DFT results

* O* on the Tc(0001)-supported Re monolayer: r2SCAN (VASP, four layers) O adsorption energy at 1/4 ML -3.58 eV, O adsorption energy from 1/4 to 1/2 ML -3.51 eV, O adsorption energy from 1/2 to 1 ML -3.03 eV, change in work function at 1/4 ML 0.13 eV, upright O vibration at 1/4 ML 564 cm⁻¹
* Sb substituting for Ge in plane 3 (site 4, 2 Ge and 2 Si neighbors) at the a-Ti₀.₃₃(Si,Ge)0.67/Si₀.₅Ge₀.₅ interface, sample 1: r2SCAN (VASP, relaxed, spin orbit: False) segregation energy from the bulk -0.534 eV, shift of the electron barrier -0.841 eV, volume added by the dopant 7.58 Å³
* atom of arsenic migrating along Si(0)–Si(II)–O at the model A (001) Si–SiO₂ interface (entry 34, 2.38 Å Si–Si bond, 142° Si–O–Si angle): PET-MAD (a learned potential) energy change in the hop 0.931 eV, migration barrier 1.65 eV
* O–Si⁴⁺–O migration pathway of Tl around site 30 at the SiO₂/Si(001) interface (model A, Si–O–Si = 161° and 154°, strain ε = +5.0%): hybrid DFT (HSE06) energy change in the hop 0.0449 eV, migration barrier 0.312 eV
* C for Si in plane 4 (site 2, with 2 Ge and 2 Si as neighbours) at a contact of amorphous Ti0.62(Si,Ge)0.38 on Si0.5Ge0.5, sample 1: HSE06+SOC segregation energy from the bulk -0.167 eV, shift of the electron barrier 0.0515 eV
* Al_Si on the film side of the a-Pt₀.₅₀Si₀.₅₀/Si contact (sample 3, site 10, coordinated by 5 Pt): PET-MAD (a learned potential, unrelaxed) segregation energy from the bulk -1.22 eV
* B-decorated W Σ5(310) grain boundary (2-fold cell, one B atom in interstitial void 1 and one in void 2): PET-MAD (a learned potential) segregation energy per defect -3.02 eV, boundary energy -0.899 J/m², excess volume 0.649 Å
* As_Si at the a-Ti₀.₅₀(Si,Ge)0.50/Si₀.₅Ge₀.₅ contact (sample 2, plane 4, site 2, neighbours: 3 Ge, 1 Si): a tunnelling model on r2SCAN (VASP, relaxed) log10 of the contact resistivity in Ω cm² -9.49
* oxygen on -2%-strained Re_ML/Ir/Pd(111): r2SCAN (our DFT code) O adsorption energy at 1/4 ML -3.45 eV, O adsorption energy from 1/4 to 1/2 ML -3.49 eV, O adsorption energy from 1/2 to 1 ML -3.19 eV, upright O vibration at 1/4 ML 538 cm⁻¹
* O/Ir(111) system at an applied strain of -4.5%: r2SCAN (VASP) O adsorption energy at 1/4 ML -1.47 eV, O adsorption energy from 1/4 to 1/2 ML -0.981 eV, change in work function at 1/4 ML 0.47 eV, upright O vibration at 1/4 ML 550 cm⁻¹
* oxygen on Cu(111) at +7.5% strain: the mean of r2SCAN and BEEF-vdW O adsorption energy at 1/4 ML -1.93 eV, O adsorption energy from 1/4 to 1/2 ML -0.857 eV, O adsorption energy from 1/2 to 1 ML 0.546 eV, change in work function at 1/4 ML 0.94 eV, energy of swapping the top two layers under oxygen 0.00 eV/atom
* the insertion of SiH(NH2) into H3Si-SiH3: OrbMol (a learned potential, on PBE0 structures) insertion barrier 43.63 kJ/mol, reaction energy -134.02 kJ/mol, singlet-triplet gap of the attacker 185.13 kJ/mol
* Pt hopping along O-Si⁴⁺-O at a Si(001)/SiO2 interface, model A (around 16: Si-O-Si 140° and 162°): PET-MAD (a learned potential) formation energy relative to the atom in crystalline Si 2.76 eV, migration barrier 2.31 eV
* oxygen on a monolayer of Ni on Co(0001): HSE06 (VASP) O adsorption energy at 1/4 ML -2.36 eV, O adsorption energy from 1/4 to 1/2 ML -0.837 eV, change in work function at 1/4 ML 1.5 eV
* a (11-23) grain boundary in Ru, second form, with O in hole 1: PET-MAD (a learned potential) segregation energy per defect -1.42 eV, boundary energy 0.982 J/m², excess volume 0.482 Å
* S diffusion along the Si⁴⁺-O-Si⁴⁺ linkage in amorphous SiO₂ (model E, site 38, Si-O-Si angle of 145°): PET-MAD (a learned potential) formation energy relative to the atom in crystalline Si 3.27 eV, migration barrier 0.477 eV
* second configuration of the Cu Σ5(210) GB with interstitial S at site 2: PET-MAD (a learned potential, grain ang: 18, relaxed ang: 13) segregation energy per defect -0.659 eV, boundary energy 0.693 J/m², excess volume 0.769 Å
* Ga_Ge on the film side of the a-Ti₀.₃₃(Si,Ge)0.67/Si₀.₅Ge₀.₅ contact (sample 3, site 6, neighbors: 3 Ti + 1 Ge + 2 Si): HSE06+SOC segregation energy from the bulk -0.859 eV, shift of the electron barrier 0.0869 eV
* oxygen on Zr(0001), after 1 L of O2 at 600 K: BEEF-vdW (VASP) adsorption energy of the last O atoms -5.77 eV, mean O adsorption energy -5.77 eV
* (10-12) grain boundary in Ru with S at interstitial site 2, in a 2-fold supercell: PET-MAD (a learned potential) segregation energy per defect -0.688 eV, boundary energy 0.417 J/m², excess volume 0.454 Å
* B(SH) insertion into H₃Si-SiH₃: OrbMol (a learned potential, on PBE0 structures) reaction energy -276.20 kJ/mol, singlet-triplet gap of the attacker 162.96 kJ/mol
* oxygen on Pt_ML/Re/Ta(110): PET-MAD (a learned potential) O adsorption energy at 1/4 ML -1.93 eV, O adsorption energy from 1/4 to 1/2 ML -1.13 eV, O adsorption energy from 1/2 to 1 ML -0.215 eV, upright O vibration at 1/4 ML 399 cm⁻¹
* Sb hopping along Si²⁺-Si²⁺-O at a Si(110)/SiO2 interface, model A (entry 42: Si-Si 2.34 Å, Si-O-Si 145°) at +6.0% strain: PET-MAD (a learned potential) energy change in the hop -1.06 eV, migration barrier 0.139 eV
* (10-11) grain boundary in Ru with vacancies at both the loose site and the tight site in a 2-fold supercell: DFT (r2SCAN) segregation energy per defect -0.398 eV, excess volume 0.730 Å, specific resistance 0.8623 fΩ m²